We ran DFT-r2SCAN on Ba2CaB6O12 [R-3] and found that its density is 3.63 g/cm³, its energy above competing phases is -10 meV/atom and its cohesive energy is 6.60 eV/atom.